DFT results

amorphous SiO$_{2}$ (4.1 OH/nm²), etch step (*O)SiF3 + HF(g) + H2O(g) → *OH + H2O(g) + SiF4(g) (HF breaking the last Si-O back bond, with H2O as the proton's relay; once the site has reacted with 2 HF), initial Si site coordination: 3 F at 1.57/1.57/1.57 Å + 1 O at 1.59 Å, A$_{cell}$ = 1.45 nm² by rev-vdW-DF2//r2SCAN+rVV10 (remark: not checked against measurements; one patch of a glass that a learned potential made; one site of one small amorphous model; the surface is metastable, as it has a lower form) => pre-reaction coadsorption energy of both molecules, negative when bound -1.45 eV, E$_{rxn}$, isolated reactants to isolated products -0.11 eV, reaction energy ΔE = E(separated products) − E(separated reactants), best site found -0.11 eV, reaction energy before product desorption, relative to the separated reactants -0.99 eV, energy required to desorb both product molecules into the gas phase 0.88 eV